[r²SCAN] Sr5N2Se2 (C2/m): electron effective mass m* = 0.28 m₀